Computed values

The (11-20) face of rhombohedral Pb2CdSnTe4 [No. 160] (4.5 Å thick film) was studied in PBEsol, where its ionization energy equals 4.9 eV. Within N12, the (100) surface of MgZn2WN4 [I-42m] (11.7 Å film) is found to have an ionization energy of 5.5 eV.